Compound & Space group & Case & Method & Result \\
\hline
ScInS2 & P63/mmc & -4.5% biaxial strain in the (0001) plane & r2SCAN+rVV10 & energy relative to the unstrained cell 36.16 meV/atom; mean in-plane stress, positive in tension -6.068 GPa \\
Bi₂SiO₅ & Cmc2₁, #36 & -1% uniaxial strain along [100] & r2SCAN+D3(BJ)-ATM+SOC & energy relative to the unstrained cell 0.409 meV/atom; uniaxial stress, positive in tension -0.953 GPa \\
TlInSeCl₆ & I4̄, #82 & -2.4% uniaxial strain along [001], other dimensions held & r²SCAN & energy relative to the unstrained cell 1.442 meV/atom; uniaxial stress, positive in tension -0.735 GPa \\
lanthanum yttrium sulfide La₃YS₆ & P3m1, #156 & -1.5% biaxial strain in the (11-20) plane & r²SCAN & energy relative to the unstrained cell 2.382 meV/atom; mean in-plane stress, positive in tension -1.000 GPa \\
wurtzite ZnO & P6₃mc, #186 & -0.75% biaxial strain in the (10-10) plane & Tersoff (force field) & energy relative to the unstrained cell 0.791 meV/atom; mean in-plane stress, positive in tension -1.413 GPa \\
sodium silver antimonide Na₃Ag₃Sb₂ & R3̄m, #166 & +2% uniaxial strain along [0001] & GGA-PBEsol & energy relative to the unstrained cell 1.270 meV/atom; uniaxial stress, positive in tension 0.798 GPa \\
Al₅AsSb₄ & R3m, #160 & -2.4% biaxial strain in the (0001) plane, other dimensions held & r²SCAN & energy relative to the unstrained cell 15.47 meV/atom; mean in-plane stress, positive in tension -3.857 GPa \\
titanium palladium germanide TiPdGe & P6̄2m, #189 & +1% uniaxial strain along [11-20], other dimensions held & PET-OMat-S (machine-learned potential) & energy relative to the unstrained cell 0.981 meV/atom; uniaxial stress, positive in tension 2.005 GPa \\